At the r²SCAN level, ZrCo2Ga3 (space group P6/mmm) shows a net magnetic moment μ of 0.00 μ_B/atom.